Simulation summary

1. Q³ α-cristobalite SiO<sub>2</sub>(101) surface (4.9 SiOH nm⁻²), gain peak (mostly the antisymmetric Si-O stretch of O bonded to two Si) in the infrared difference spectrum (after less before, reacting groups only, field normal to the surface, 20 cm-1 line width) of the step O-H* + SiMe3Cl → O-SiMe2Cl* + CH4, simulation cell of 1.6 nm²: r²SCAN+rVV10 (remark: such values missed their lab check in r2SCAN+rVV10; the product may have lower forms) harmonic wavenumber 1119 cm^-1
2. diamond cubic Si, N-Sn pair (N<sub>i</sub>–Sn<sub>Si</sub>), charge -1, Cs symmetry, local vibrational mode: the 3rd highest of 3, mostly of atoms other than the defect's N: r²SCAN harmonic wavenumber 548 cm^-1, harmonic mode frequency ω (64-site supercell, Brillouin zone sampled at one point) 551 cm^-1